When Sr2MnHfS5 (Cmc2_1) is calculated with DFT (r2SCAN), the hole eff. mass (c direction) is 3.8 m_0, the hole effective mass along b is 5.2 m_0 and the m*h,a is 12 m_0.
When Na9FeMo6O24 (R-3) is calculated with r2SCAN+U, the mh (∥ ab) is 22 m_0 and the hole eff. mass (c direction) is 14 m_0.
We ran DFT (r2SCAN) on Na3Al(SO4)3 (R-3) and found that its mh (∥ ab) is 11 m_0 and its hole eff. mass (c direction) is 22 m_0.
We ran r2SCAN+rVV10 on C11H17CdCl2N3 (P-1) and found that its effective mass of holes at an angle of 20° to [110] is 7.8 m_0 and its effective mass of holes at an angle of 11° to [1−10] is 9.9 m_0.